Simulation summary

r2SCAN+rVV10 on rescaled r2SCAN geometries predicts that an O interstitial in TaB2 (P6/mmm) (at 1 bar O2, assuming no compound formation) (remark: not checked against measurements; the real crystal is probably full of vacancies, unlike this ideal one) has a log10 of the solubility in O atoms per host atom (100 °C) of -24.6, a log10 of the solubility in O atoms per host atom (400 °C) of -15.8 and a log10 of the solubility in O atoms per host atom (800 °C) of -11.7. harmonic transition-state theory on optB88-vdW//rev-vdW-DF2 predicts that CH3CH2C(O)CHCCCH(a) → CH2CH2C(O)CHCCCH(a) + H(a) on the Ir(100) facet (remark: the same calculation in rev-vdW-DF2 missed its lab check on barriers) has a log10 of the forward rate constant in s⁻¹ (200 °C) of 7.9, a log10 of the forward rate constant in s⁻¹ (300 °C) of 8.7, a log10 of the forward rate constant in s⁻¹ (400 °C) of 9.3 and a log10 of the backward rate constant in s⁻¹ (300 °C, per site at unit coverages) of 5.6.